Computed values

| Formula | System | Functional | Remark | Initial-state contribution to the Ge 2p core-level shift relative to the perfect crystal [eV] | ΔE<sub>B</sub>(Ge 2p) due to final-state effects (vs. the pristine host) [eV] |
|---|---|---|---|---|---|
| germanium | O<sub>i</sub>-F<sub>i</sub>, at the measured lattice, charge +1, atom: Ge with 1 O at 1.78 Å, 1 F at 1.88 Å and 2 Ge at 2.41 Å, 1.8 Å from the defect | r²SCAN ΔSCF | such values missed their lab check; one k-point can split like atoms by about 0.3 eV | 0.83 | 0.48 |